Relaxed structures from a DFT study of interstitial Si near the interface of Si4O5N2 on Si(001)

They can include metastable forms and reference structures, such as a clean host or a free molecule. Learned potentials proposed many of the starting structures, and made any amorphous part.

A periodic cell (H6N22O54Si155, charge +2), relaxed in r2SCAN:
237
Lattice="11.5491 0 0 0 11.5491 0 -0.5436 -0.5228 28.8671" pbc="T T T"
O 10.893 7.312 0.171
O 3.292 11.334 0.315
O 0.391 11.362 0.292
Si 10.297 11.428 0.511
Si 9.286 3.854 0.589
O 5.139 6.037 0.586
Si 4.931 11.271 0.64
Si 2.19 3.568 0.679
Si 4.555 7.546 0.651
Si 5.197 3.3 0.848
Si 9.452 7.462 1.025
Si 2.259 7.596 1.027
Si 1.837 11.36 1.124
Si 9.55 1.797 1.818
O 5.562 8.092 1.808
Si 5.466 5.259 2.041
Si 1.781 5.535 2.034
Si 9.542 9.595 1.971
Si 5.479 1.469 2.146
Si 1.829 1.831 2.242
Si 9.368 5.527 2.242
Si 5.529 9.674 2.287
Si 1.807 9.434 2.384
Si 7.577 1.727 3.272
Si 11.344 1.866 3.417
Si 7.379 5.617 3.425
Si 11.394 5.567 3.437
Si 7.606 9.664 3.396
Si 3.642 5.57 3.509
Si 11.33 9.464 3.52
Si 3.688 1.732 3.638
Si 3.683 9.572 3.738
Si 7.487 3.658 4.737
Si 7.49 7.621 4.709
Si 7.575 -0.058 4.826
Si 11.347 7.507 4.817
Si 11.354 11.456 4.787
Si 3.692 3.695 4.917
Si 11.369 3.709 4.864
Si 3.691 7.521 4.875
Si 3.637 11.451 5.053
Si 9.398 7.54 6.139
Si 9.47 -0.099 6.197
Si 1.739 3.69 6.236
Si 5.636 3.678 6.217
Si 9.405 3.707 6.164
Si 1.729 7.541 6.186
Si 5.633 7.564 6.186
Si 5.651 11.432 6.225
Si 1.661 -0.109 6.253
Si 9.411 5.636 7.539
Si 1.703 9.481 7.534
Si 9.437 9.485 7.511
Si 1.719 1.787 7.61
Si 5.62 1.773 7.593
Si 9.447 1.801 7.571
Si 1.739 5.635 7.575
Si 5.642 5.633 7.55
Si 5.611 9.487 7.553
Si 3.674 1.759 8.918
Si 7.529 1.767 8.942
Si 3.693 5.639 8.912
Si 7.526 5.635 8.947
Si 11.348 5.639 8.919
Si 3.643 9.5 8.868
Si 7.532 9.495 8.909
Si 11.351 9.49 8.9
Si 11.36 1.787 8.954
Si 3.657 7.601 10.25
Si -0.179 -0.155 10.304
Si 3.656 -0.163 10.277
Si 7.518 -0.153 10.316
Si -0.179 3.705 10.286
Si 3.682 3.683 10.255
Si 7.515 3.688 10.275
Si -0.178 7.591 10.267
Si 7.527 7.586 10.276
Si 1.768 3.669 11.623
Si 5.592 3.693 11.629
Si 9.434 3.653 11.609
Si 1.743 7.563 11.647
Si 9.459 7.606 11.622
Si 5.58 7.661 11.605
Si 1.76 -0.166 11.675
Si 5.559 -0.156 11.657
Si 9.452 -0.149 11.674
Si 9.477 5.616 12.841
Si 5.535 5.702 12.85
Si 1.742 1.764 13.039
Si 5.559 1.761 13.012
Si 9.441 1.768 13.043
Si 1.755 5.592 12.955
Si 1.801 9.469 13.067
Si 5.616 9.526 13.101
Si 9.443 9.497 13.059
Si 7.514 5.774 14.044
Si -0.212 5.434 14.241
Si 3.687 5.684 14.309
Si -0.182 1.725 14.423
Si 7.483 1.736 14.37
Si 3.661 1.836 14.422
Si -0.159 9.415 14.379
Si 3.712 9.455 14.511
Si 7.558 9.617 14.505
Si 7.324 3.859 15.293
Si -0.133 7.364 15.512
Si 7.526 7.547 15.592
Si -0.213 -0.233 15.779
Si 3.75 -0.092 15.779
Si -0.265 3.612 15.836
Si 3.607 3.82 15.75
Si 3.731 7.485 15.879
Si 7.637 -0.011 16.035
Si 9.066 3.846 16.747
Si 5.617 4.446 16.805
Si 9.487 7.063 16.758
Si 1.671 6.895 16.912
Si 1.741 0.149 16.956
Si 5.778 6.799 16.95
H 1.719 1.64 17.129
Si 1.698 4.38 17.064
Si 5.599 -0.029 17.258
N 9.291 5.414 17.418
Si 9.683 -0.034 17.47
O 8.313 2.752 17.808
O 5.37 10.099 18.137
O 1.333 7.893 18.235
N 5.662 1.317 18.446
O 6.025 3.94 18.361
N 9.8 7.615 18.405
O 6.278 6.993 18.518
O 9.545 10.239 18.485
O 10.251 1.102 18.567
Si 6.904 2.603 18.613
O 1.992 3.708 18.564
Si 9.71 5.989 18.943
Si 1.871 -0.004 19.274
Si 9.397 8.912 19.381
O 11.145 5.429 19.474
O 3.462 8.618 19.53
Si 4.485 9.894 19.477
N 3.571 -0.152 19.643
Si 1.877 8.264 19.678
Si 4.571 1.279 19.793
Si 7.147 7.054 19.883
Si 10.874 1.335 20.047
N 1.065 1.471 19.962
Si 1.925 3.043 20.03
N 7.835 8.66 20.013
O 7.377 2.327 20.135
N 8.495 5.923 20.125
N 1.37 9.981 20.282
N 3.485 2.487 20.581
O 1.412 7.049 20.694
O 10.437 9.003 20.733
O 7.586 -0.301 20.807
Si 0.438 5.664 20.841
O 5.452 9.698 20.751
O 10.16 2.494 20.922
H 6.159 6.851 20.944
O 10.646 0.001 20.972
O 1.327 4.262 21.002
Si 7.051 9.737 21.062
Si 7.072 1.176 21.248
Si -0.127 10.187 21.175
N 5.374 1.115 21.371
Si 9.006 5.662 21.738
Si 2.536 10.212 21.91
H 2.891 0.458 22.041
N 10.75 5.876 22.04
Si 3.936 1.674 22.067
O 8.612 4.169 22.222
Si 9.247 2.695 22.282
O 8.008 1.651 22.472
O 8.093 6.719 22.554
O 7.318 9.28 22.599
O 0.82 10.448 22.63
Si 7.217 7.828 23.332
O 5.623 7.461 23.366
O 3.882 2.039 23.628
O 10.164 2.494 23.583
Si 10.953 6.183 23.735
H 1.215 4.72 23.779
O 10.809 7.788 24.039
H 7.054 4.407 24.33
N 0.853 5.49 24.327
O 3.198 8.102 24.342
Si 1.005 10.954 24.35
O 2.512 -0.027 24.419
O 9.631 5.575 24.463
O -0.011 0.582 24.595
Si 4.693 7.526 24.696
N 7.824 7.77 24.929
Si 3.599 1.085 24.973
Si 10.432 1.723 24.973
N 0.849 9.495 25.146
N 7.09 4.973 25.166
Si 8.363 6.102 25.339
O 4.93 0.314 25.419
O 4.583 6.038 25.363
Si 10.856 8.761 25.351
O 9.781 9.957 25.409
O 9.17 0.947 25.603
Si 2.186 8.505 25.57
N 5.354 8.642 25.822
O 10.998 2.801 26.003
Si 1.331 5.563 25.993
N 7.256 10.567 26.027
O 3.011 1.996 26.147
Si 7.036 8.845 26.05
Si 5.716 5.16 26.174
O 1.784 7.098 26.237
Si 8.877 11.035 26.256
O 2.47 4.497 26.41
O 2.943 9.427 26.638
Si 5.933 -0.06 26.681
O 10.843 7.913 26.706
N 5.087 3.687 26.798
N -0.015 5.269 27.022
N 8.844 6.163 26.959
Si 3.396 3.328 27.057
Si 4.434 9.126 27.183
O 6.489 1.322 27.308
Si -0.398 3.631 27.386
O 6.27 6.063 27.41
Si 10.431 6.514 27.445
O 7.435 8.395 27.561
O 9.228 11.021 27.832
Si 6.076 2.775 27.948
N 5.082 10.562 27.882
Si 7.603 6.808 27.972
O 0.736 2.844 28.202
O 4.324 7.897 28.201
O 9.887 3.606 28.347
O 7.434 3.474 28.471
H 1.19 7.314 28.539
N 3.188 3.005 28.752

A periodic cell (H6N22O54Si155, charge +1, net moment 1 μB), relaxed in r2SCAN:
237
Lattice="11.5491 0 0 0 11.5491 0 -0.5436 -0.5228 28.8671" pbc="T T T"
O 10.903 7.303 0.154
O 3.304 11.341 0.329
O 0.4 11.366 0.3
Si 10.306 11.428 0.511
Si 9.296 3.849 0.565
O 5.149 6.039 0.594
Si 4.944 11.272 0.644
Si 2.193 3.577 0.682
Si 4.568 7.548 0.66
Si 5.189 3.297 0.842
Si 9.466 7.461 1.011
Si 2.269 7.6 1.026
Si 1.847 11.367 1.129
Si 9.56 1.8 1.814
O 5.558 8.088 1.835
Si 5.474 5.253 2.042
Si 1.793 5.542 2.04
Si 9.555 9.592 1.968
Si 5.485 1.472 2.149
Si 1.837 1.838 2.247
Si 9.389 5.524 2.225
Si 5.536 9.677 2.294
Si 1.818 9.438 2.385
Si 7.585 1.732 3.27
Si 11.35 1.871 3.418
Si 7.397 5.613 3.415
Si 11.403 5.571 3.438
Si 7.619 9.664 3.395
Si 3.654 5.574 3.514
Si 11.34 9.467 3.521
Si 3.696 1.736 3.644
Si 3.69 9.578 3.745
Si 7.498 3.661 4.738
Si 7.502 7.619 4.705
Si 7.584 -0.056 4.824
Si 11.355 7.511 4.819
Si 11.361 11.46 4.789
Si 3.7 3.7 4.922
Si 11.376 3.714 4.866
Si 3.7 7.526 4.879
Si 3.642 -0.092 5.06
Si 9.406 7.544 6.141
Si 5.66 -0.112 6.227
Si 9.477 -0.095 6.199
Si 1.746 3.695 6.24
Si 5.646 3.684 6.22
Si 9.413 3.712 6.168
Si 1.736 7.545 6.189
Si 5.644 7.566 6.186
Si 1.666 -0.102 6.258
Si 9.418 5.642 7.543
Si 1.708 9.486 7.537
Si 9.443 9.489 7.514
Si 1.724 1.793 7.615
Si 5.628 1.778 7.597
Si 9.453 1.805 7.575
Si 1.745 5.641 7.58
Si 5.65 5.638 7.554
Si 5.62 9.491 7.554
Si 3.681 1.765 8.922
Si 7.536 1.773 8.948
Si 3.699 5.645 8.916
Si 11.354 5.645 8.925
Si 3.649 9.506 8.87
Si 7.538 9.501 8.914
Si 11.357 9.496 8.905
Si 11.365 1.793 8.96
Si 7.533 5.642 8.951
Si 3.66 -0.158 10.281
Si -0.174 -0.15 10.31
Si 7.524 -0.147 10.322
Si -0.174 3.712 10.292
Si 3.687 3.691 10.261
Si 7.521 3.696 10.28
Si -0.173 7.598 10.273
Si 3.661 7.608 10.254
Si 7.532 7.593 10.282
Si 1.772 3.675 11.631
Si 5.597 3.701 11.634
Si 9.44 3.663 11.616
Si 9.464 7.616 11.628
Si 5.583 7.67 11.611
Si 1.764 -0.16 11.684
Si 5.562 -0.15 11.661
Si 9.458 -0.143 11.68
Si 1.748 7.572 11.654
Si 9.483 5.628 12.848
Si 5.536 5.71 12.857
Si 1.746 1.771 13.049
Si 5.561 1.768 13.015
Si 9.447 1.776 13.047
Si 1.759 5.6 12.962
Si 1.803 9.475 13.079
Si 5.616 9.534 13.109
Si 9.448 9.505 13.07
Si 7.518 5.786 14.048
Si -0.207 5.451 14.251
Si 3.69 5.69 14.318
Si -0.18 1.729 14.432
Si 7.486 1.737 14.368
Si 3.667 1.839 14.431
Si -0.156 9.426 14.396
Si 3.714 9.468 14.524
Si 7.559 9.63 14.511
Si 7.322 3.863 15.281
Si -0.126 7.375 15.535
Si 7.526 7.56 15.598
Si -0.198 -0.222 15.795
Si 3.745 -0.082 15.797
Si -0.259 3.625 15.836
Si 3.609 3.826 15.759
Si 3.724 7.491 15.885
Si 7.636 -0.001 16.041
Si 9.065 3.848 16.735
Si 5.627 4.453 16.805
Si 9.485 7.069 16.769
Si 5.771 6.808 16.948
Si 1.745 0.166 16.989
Si 1.672 6.908 16.95
H 1.721 1.662 17.088
Si 1.698 4.391 17.076
Si 5.6 -0.009 17.273
N 9.26 5.418 17.403
Si 9.684 -0.038 17.478
O 8.32 2.751 17.788
O 5.395 10.119 18.148
O 1.351 7.882 18.265
N 5.67 1.346 18.434
O 6.056 3.961 18.354
N 9.791 7.596 18.421
O 6.259 6.997 18.515
O 9.53 10.217 18.462
O 10.238 1.092 18.579
Si 6.917 2.608 18.611
O 1.974 3.721 18.568
Si 9.67 5.966 18.943
Si 1.873 -0.015 19.312
Si 9.389 8.906 19.39
O 11.071 5.335 19.47
O 3.457 8.652 19.488
Si 4.471 9.936 19.476
N 3.581 -0.109 19.587
Si 1.872 8.254 19.742
Si 4.563 1.319 19.79
Si 7.121 7.064 19.885
N 1.059 1.473 19.956
Si 1.933 3.025 20.03
N 7.818 8.661 20.008
Si 10.878 1.331 20.059
O 7.407 2.327 20.123
N 8.453 5.916 20.123
N 1.316 9.982 20.205
N 3.502 2.526 20.561
O 1.382 6.925 20.619
O 10.406 9.007 20.738
O 7.579 -0.298 20.797
Si 0.399 5.596 20.814
O 5.436 9.704 20.752
O 10.155 2.493 20.928
H 6.13 6.867 20.944
O 10.642 0.003 20.984
O 1.28 4.205 21.012
Si 7.034 9.748 21.052
Si 7.055 1.183 21.239
Si -0.13 10.182 21.167
N 5.372 1.143 21.353
Si 8.98 5.649 21.732
Si 2.461 9.65 21.908
N 10.723 5.857 22.027
H 2.882 0.574 22.095
Si 3.897 1.644 22.076
O 8.584 4.16 22.22
Si 9.232 2.689 22.277
O 8 1.641 22.468
O 8.076 6.709 22.559
O 7.308 9.281 22.591
O 0.738 10.316 22.639
Si 7.209 7.834 23.323
O 5.614 7.466 23.374
O 10.141 2.511 23.591
O 3.964 2.069 23.651
H 1.254 4.762 23.739
Si 10.947 6.181 23.713
O 10.806 7.785 24.03
H 7.044 4.412 24.327
N 0.849 5.491 24.312
Si 1.018 10.93 24.27
O 2.502 -0.012 24.426
O 3.202 8.111 24.369
O -0.029 0.546 24.51
O 9.633 5.576 24.463
Si 4.696 7.533 24.709
Si 3.607 1.093 24.944
Si 10.457 1.7 24.943
N 7.82 7.774 24.923
N 7.088 4.976 25.164
N 0.861 9.501 25.151
Si 8.362 6.106 25.326
Si 10.872 8.761 25.337
O 4.922 0.3 25.432
O 4.583 6.046 25.378
O 9.781 9.943 25.418
O 9.2 0.945 25.616
Si 2.182 8.509 25.593
N 5.361 8.648 25.832
O -0.484 2.756 25.982
Si 1.329 5.558 25.975
Si 7.044 8.853 26.047
N 7.265 10.574 26.031
O 3.027 1.989 26.148
Si 5.719 5.164 26.175
O 1.786 7.088 26.243
Si 8.89 11.034 26.256
O 2.466 4.493 26.404
Si 5.934 -0.056 26.676
O 10.854 7.903 26.692
O 2.944 9.41 26.677
N 5.088 3.694 26.805
N 8.844 6.164 26.949
Si 3.396 3.322 27.043
N -0.02 5.252 27.002
Si 4.445 9.129 27.194
O 6.495 1.326 27.311
Si -0.395 3.609 27.355
O 6.275 6.064 27.415
Si 10.435 6.506 27.425
O 7.447 8.4 27.558
O 9.234 11.015 27.837
Si 6.07 2.776 27.947
N 5.095 10.564 27.893
Si 7.61 6.812 27.963
O 0.716 2.85 28.229
O 4.36 7.904 28.223
O 9.855 3.563 28.272
O 7.412 3.484 28.5
H 1.198 7.313 28.539
N 3.183 3.01 28.747

A periodic cell (H6N22O54Si155), relaxed in r2SCAN:
237
Lattice="11.5491 0 0 0 11.5491 0 -0.5436 -0.5228 28.8671" pbc="T T T"
O 10.894 7.312 0.174
O 3.288 11.335 0.328
O 0.381 11.368 0.301
Si 10.287 11.445 0.517
Si 9.278 3.853 0.565
O 5.11 6.035 0.588
Si 4.55 7.553 0.65
Si 4.931 11.269 0.635
Si 2.169 3.57 0.673
Si 5.157 3.287 0.836
Si 9.454 7.475 1.024
Si 2.255 7.603 1.033
Si 1.83 11.366 1.126
Si 9.553 1.81 1.825
O 5.557 8.087 1.815
Si 5.45 5.248 2.031
Si 1.784 5.538 2.036
Si 9.546 9.604 1.976
Si 5.473 1.468 2.145
Si 1.827 1.836 2.246
Si 9.378 5.528 2.224
Si 5.53 9.673 2.283
Si 1.807 9.441 2.389
Si 7.575 1.732 3.269
Si 11.346 1.872 3.424
Si 7.381 5.609 3.405
Si 11.396 5.571 3.436
Si 7.608 9.663 3.395
Si 3.643 5.571 3.513
Si 11.332 9.47 3.526
Si 3.688 1.731 3.641
Si 3.686 9.575 3.738
Si 7.492 3.661 4.735
Si 7.496 7.614 4.699
Si 7.579 -0.057 4.823
Si 11.354 7.511 4.818
Si 11.361 11.46 4.793
Si 3.698 3.696 4.92
Si 11.377 3.716 4.867
Si 3.697 7.524 4.877
Si 3.642 11.452 5.056
Si 9.405 7.541 6.135
Si 9.475 -0.097 6.196
Si 1.747 3.693 6.242
Si 5.644 3.681 6.218
Si 9.412 3.71 6.164
Si 1.736 7.545 6.19
Si 5.642 7.564 6.183
Si 5.658 11.434 6.225
Si 1.669 -0.106 6.259
Si 9.424 5.639 7.539
Si 1.715 9.484 7.54
Si 9.449 9.486 7.509
Si 1.732 1.789 7.616
Si 5.631 1.775 7.594
Si 9.459 1.803 7.57
Si 1.752 5.639 7.58
Si 5.654 5.636 7.551
Si 5.625 9.488 7.552
Si 3.69 1.761 8.925
Si 7.543 1.767 8.94
Si 3.706 5.642 8.915
Si 7.541 5.64 8.945
Si 11.361 5.641 8.923
Si 3.659 9.504 8.873
Si 7.546 9.498 8.909
Si 11.363 9.493 8.904
Si 11.371 1.788 8.957
Si -0.162 -0.153 10.31
Si 3.679 -0.16 10.288
Si 7.538 -0.15 10.317
Si -0.162 3.705 10.289
Si 3.699 3.687 10.26
Si 7.535 3.69 10.267
Si -0.162 7.594 10.271
Si 3.675 7.604 10.255
Si 7.546 7.59 10.276
Si 1.784 3.667 11.63
Si 5.618 3.697 11.623
Si 9.449 3.651 11.607
Si 9.476 7.613 11.626
Si 5.602 7.668 11.607
Si 1.779 -0.164 11.683
Si 5.589 -0.149 11.667
Si 9.469 -0.146 11.68
Si 1.762 7.566 11.652
Si 9.495 5.617 12.833
Si 5.566 5.703 12.844
Si 5.592 1.776 13.016
Si 9.464 1.773 13.049
Si 1.772 5.593 12.959
Si 1.766 1.764 13.053
Si 1.822 9.469 13.075
Si 5.645 9.528 13.11
Si 9.466 9.501 13.069
Si 7.542 5.784 14.048
Si -0.202 5.432 14.237
Si 3.721 5.678 14.294
Si -0.164 1.713 14.433
Si 7.511 1.748 14.385
Si 3.699 1.828 14.424
Si -0.136 9.421 14.389
Si 3.74 9.468 14.514
Si 7.585 9.621 14.523
Si 7.375 3.879 15.309
Si -0.115 7.359 15.504
Si 7.579 7.544 15.612
Si 3.638 3.821 15.74
Si -0.167 -0.236 15.799
Si 3.77 -0.088 15.794
Si -0.234 3.614 15.833
Si 3.768 7.479 15.849
Si 7.651 -0.003 16.044
Si 9.116 3.87 16.78
Si 5.65 4.451 16.803
Si 9.539 7.068 16.816
Si 5.804 6.804 16.939
Si 1.71 6.907 16.883
Si 1.777 0.19 16.984
H 1.753 1.689 16.985
Si 1.731 4.39 17.061
Si 5.614 -0.024 17.293
Si 9.699 -0.042 17.471
N 9.389 5.418 17.47
O 8.335 2.766 17.791
O 1.385 7.967 18.101
O 5.404 10.124 18.184
N 5.683 1.352 18.422
O 6.068 3.962 18.353
N 9.831 7.637 18.442
O 10.25 1.112 18.532
O 2.029 3.707 18.532
O 6.294 6.98 18.501
O 9.477 10.233 18.453
Si 6.93 2.606 18.612
Si 9.799 6.013 19.015
Si 1.863 -0.034 19.31
Si 9.41 8.942 19.427
O 3.417 8.701 19.483
Si 4.446 9.951 19.509
N 3.581 -0.093 19.578
O -0.346 5.488 19.602
Si 1.796 8.446 19.584
Si 4.566 1.318 19.779
N 1.057 1.471 19.909
Si 7.161 7.057 19.872
Si 10.88 1.327 20.031
Si 1.935 3.001 19.994
N 7.818 8.66 20.009
N 1.179 10.042 19.995
O 7.421 2.313 20.118
N 8.505 5.931 20.127
N 3.5 2.506 20.555
O 1.323 7.235 20.565
O 7.571 -0.317 20.811
O 10.382 9.053 20.77
O 5.414 9.695 20.781
O 10.622 0.017 20.935
O 10.156 2.507 20.885
H 6.163 6.833 20.921
O 1.296 4.175 20.968
Si 0.552 5.769 20.997
Si 7.016 9.73 21.055
Si 7.064 1.171 21.237
Si -0.078 10.213 21.159
N 5.383 1.145 21.342
Si 8.985 5.644 21.74
H 2.916 0.491 22.073
Si 3.886 1.59 22.056
N 10.684 5.92 22.085
O 8.614 4.145 22.228
Si 9.262 2.67 22.252
O 8.018 1.635 22.457
O 8.036 6.646 22.601
O 7.286 9.247 22.596
O 0.584 10.357 22.648
Si 1.904 5.561 22.996
Si 7.188 7.804 23.325
H 3.197 4.944 23.404
O 5.593 7.425 23.384
O 3.934 2.042 23.628
O 10.184 2.46 23.557
Si 10.861 6.229 23.758
O 10.672 7.814 24.075
Si 1.002 10.884 24.146
N 0.847 5.583 24.337
O 2.502 -0.065 24.379
H 7.051 4.377 24.385
O 3.171 8.03 24.353
O 9.628 5.535 24.547
O 0.027 0.532 24.606
Si 4.686 7.521 24.718
Si 3.562 1.057 24.909
Si 10.488 1.675 24.929
N 7.787 7.76 24.936
N 0.85 9.476 25.118
N 7.077 4.962 25.209
O 4.895 0.3 25.431
O 4.577 6.05 25.424
Si 8.339 6.106 25.356
Si 10.862 8.787 25.361
O 9.761 9.95 25.481
O 9.201 0.959 25.613
Si 2.161 8.507 25.574
N 5.342 8.659 25.821
O 11.039 2.783 25.963
Si 1.312 5.578 26.027
Si 7.029 8.863 26.042
N 7.248 10.585 26.033
O 3.003 1.979 26.118
Si 5.707 5.159 26.21
O 1.814 7.092 26.292
Si 8.871 11.062 26.267
O 2.438 4.488 26.417
O 2.936 9.422 26.639
Si 5.909 -0.051 26.664
O 10.869 7.913 26.718
N 5.064 3.687 26.816
Si 3.371 3.297 27.023
N -0.046 5.258 27.017
N 8.825 6.192 26.979
Si 4.424 9.137 27.179
O 6.477 1.324 27.312
Si -0.428 3.606 27.343
Si 10.42 6.527 27.441
O 6.262 6.058 27.455
O 7.406 8.415 27.566
O 9.189 -0.489 27.861
N 5.075 10.567 27.888
Si 6.045 2.767 27.951
Si 7.588 6.835 27.983
O 0.673 2.848 28.235
O 4.328 7.913 28.212
O 9.816 3.564 28.256
O 7.378 3.476 28.526
H 1.178 7.323 28.551
N 3.154 2.986 28.733

A periodic cell (H6N22O54Si155), relaxed in r2SCAN:
237
Lattice="11.5491 0 0 0 11.5491 0 -0.5436 -0.5228 28.8671" pbc="T T T"
O 10.96 7.35 0.183
O 0.451 11.384 0.328
O 3.363 11.381 0.351
Si 10.357 11.442 0.529
Si 9.36 3.892 0.622
O 5.217 6.065 0.624
Si 2.228 3.606 0.672
Si 4.636 7.574 0.679
Si 5.003 11.303 0.659
Si 5.244 3.326 0.889
Si 9.517 7.494 1.027
Si 2.327 7.629 1.018
Si 1.902 11.392 1.143
Si 9.593 1.816 1.825
O 5.566 8.099 1.91
Si 1.824 5.569 2.029
Si 9.591 9.617 1.984
Si 5.52 5.28 2.076
Si 5.521 1.49 2.178
Si 1.866 1.868 2.244
Si 9.43 5.566 2.261
Si 5.567 9.701 2.319
Si 1.862 9.456 2.387
Si 7.62 1.745 3.284
Si 11.38 1.881 3.421
Si 7.434 5.634 3.441
Si 11.446 5.594 3.449
Si 7.652 9.681 3.405
Si 3.676 5.589 3.517
Si 11.379 9.48 3.521
Si 3.716 1.752 3.651
Si 3.716 9.599 3.76
Si 7.519 3.67 4.746
Si 7.521 7.638 4.714
Si 11.38 -0.081 4.788
Si 7.602 -0.044 4.833
Si 11.378 7.528 4.821
Si 3.713 3.713 4.925
Si 11.396 3.724 4.863
Si 3.713 7.539 4.88
Si 3.649 -0.074 5.069
Si 9.425 7.55 6.137
Si 5.669 -0.112 6.226
Si 9.493 -0.095 6.199
Si 1.756 3.693 6.239
Si 5.657 3.684 6.218
Si 9.432 3.712 6.167
Si 1.748 7.551 6.188
Si 5.655 7.57 6.181
Si 1.671 -0.104 6.261
Si 5.65 5.64 7.543
Si 9.424 5.643 7.53
Si 1.704 9.481 7.535
Si 5.617 9.487 7.549
Si 9.447 9.487 7.51
Si 1.718 1.788 7.611
Si 5.628 1.775 7.592
Si 9.458 1.802 7.572
Si 1.741 5.641 7.567
Si 3.672 1.743 8.906
Si 7.535 1.762 8.94
Si 3.69 5.638 8.892
Si 7.534 5.639 8.929
Si 11.35 5.636 8.914
Si 3.642 9.487 8.859
Si 7.535 9.488 8.903
Si 11.352 9.482 8.902
Si 11.361 1.779 8.959
Si 3.659 3.678 10.216
Si 3.64 7.587 10.241
Si -0.192 -0.169 10.304
Si 3.637 -0.184 10.264
Si 7.508 -0.166 10.308
Si -0.19 3.702 10.278
Si 7.51 3.697 10.252
Si -0.191 7.581 10.265
Si 7.52 7.577 10.269
Si 5.537 -0.186 11.634
Si 1.758 3.652 11.603
Si 5.564 3.692 11.569
Si 9.419 3.65 11.594
Si 1.725 7.54 11.644
Si 5.564 7.64 11.587
Si 9.445 7.591 11.621
Si 1.743 -0.198 11.672
Si 9.435 -0.17 11.67
Si 9.463 5.602 12.843
Si 5.485 5.672 12.82
Si 5.514 1.765 12.926
Si 1.731 5.563 12.948
Si 1.717 1.743 13.009
Si 9.401 1.761 13.012
Si 1.763 9.433 13.074
Si 5.583 9.491 13.084
Si 9.415 9.474 13.062
Si 7.464 5.719 13.998
Si 7.404 1.714 14.288
Si -0.225 5.4 14.251
Si 3.653 5.671 14.309
Si -0.218 1.699 14.373
Si 3.652 1.821 14.362
Si -0.198 9.382 14.4
Si 3.68 9.415 14.503
Si 7.512 9.585 14.489
Si 7.271 3.809 15.253
Si -0.184 7.318 15.546
Si 7.434 7.478 15.532
Si -0.241 -0.226 15.746
Si 3.73 -0.103 15.704
Si 3.558 3.787 15.715
Si -0.298 3.549 15.829
Si 3.665 7.455 15.909
Si 7.518 0.002 15.95
Si 8.995 3.688 16.728
Si 9.365 6.868 16.655
Si 1.743 0.276 16.827
H 1.714 1.776 16.794
Si 5.567 4.391 16.77
Si 5.727 6.743 16.954
Si 1.603 6.851 16.992
Si 1.669 4.358 17.073
Si 5.498 -0.097 17.269
Si 9.534 -0.06 17.333
N 9.22 5.245 17.395
O 8.206 2.599 17.761
O 9.053 10.055 17.939
O 5.215 10.034 18.11
N 9.58 7.469 18.247
O 5.967 3.857 18.302
O 1.312 7.697 18.4
N 5.556 1.225 18.457
O 6.278 6.893 18.502
O 10.067 0.812 18.645
Si 6.798 2.497 18.606
O 2.017 3.796 18.587
Si 9.631 5.899 18.91
Si 9.223 8.889 19.038
Si 1.683 0.021 19.116
O 11.063 5.355 19.468
O 3.494 8.419 19.52
Si 4.345 9.818 19.496
N 3.389 -0.252 19.619
N 0.941 1.537 19.735
Si 4.43 1.161 19.819
Si 7.135 7.021 19.879
Si 1.972 7.888 19.872
O 10.516 9.163 19.945
Si 1.869 2.964 19.985
N 7.806 8.63 19.955
Si 10.83 1.174 20.067
O 7.278 2.304 20.13
N 8.467 5.874 20.146
Si 0.168 10.159 20.317
N 3.42 2.426 20.556
O 1.679 6.471 20.643
O 5.426 9.689 20.693
O 7.556 -0.309 20.779
Si 0.412 5.442 20.831
O 10.036 2.301 20.916
H 6.147 6.849 20.945
N 1.352 9.088 20.935
O 10.889 -0.156 21.021
O 1.122 3.979 21.05
Si 7.02 9.722 20.998
Si 6.974 1.146 21.246
N 5.287 1.037 21.363
Si 9.025 5.616 21.752
N 10.774 5.861 22.041
Si 3.858 1.629 22.114
H 2.812 0.621 22.245
O 8.675 4.114 22.244
Si 2.41 9.694 22.187
Si 9.206 2.59 22.296
O 7.892 1.64 22.488
O 7.312 9.24 22.533
O 8.103 6.663 22.582
O 1.214 10.637 22.885
Si 7.245 7.821 23.314
O 5.654 7.449 23.413
O 10.165 2.365 23.567
O 4.038 2.128 23.668
Si 11.035 6.216 23.723
H 1.325 4.76 23.802
O 10.946 7.816 24.066
H 7.117 4.444 24.357
N 0.927 5.511 24.351
O 9.715 5.623 24.478
O 3.254 8.104 24.471
Si 1.247 11.048 24.452
O 2.743 0.017 24.753
O 0.198 0.665 24.782
Si 4.757 7.549 24.757
N 7.884 7.805 24.912
Si 3.779 1.213 25.03
Si 10.548 1.72 24.992
N 7.176 5.004 25.197
Si 8.443 6.149 25.334
N 0.958 9.576 25.284
O 4.666 6.066 25.44
Si 10.985 8.819 25.356
O 9.856 9.969 25.41
O 5.153 0.52 25.502
O 9.294 0.966 25.675
Si 2.248 8.549 25.688
N 5.444 8.686 25.852
O 11.01 2.908 25.97
Si 1.391 5.605 26.019
Si 7.13 8.891 26.043
N 7.356 10.609 26.061
O 3.143 2.111 26.2
Si 5.816 5.194 26.217
O 1.819 7.13 26.316
Si 8.987 11.045 26.27
O 2.556 4.586 26.486
Si 6.073 0.012 26.746
O 10.897 7.962 26.72
O 3.038 9.4 26.79
N 5.191 3.737 26.874
N 8.917 6.201 26.963
Si 3.489 3.413 27.106
N 0.045 5.308 27.051
Si 4.561 9.159 27.232
Si -0.353 3.671 27.375
Si 10.501 6.566 27.446
O 6.651 1.354 27.462
O 6.355 6.101 27.454
O 7.533 8.437 27.558
N 5.186 10.613 27.922
O 9.307 11.003 27.858
Si 6.159 2.817 28.017
Si 7.689 6.856 27.972
O 0.791 2.877 28.188
O 4.524 7.945 28.283
O 9.948 3.612 28.366
H 1.243 7.362 28.544
O 7.481 3.567 28.565
N 3.245 3.066 28.798
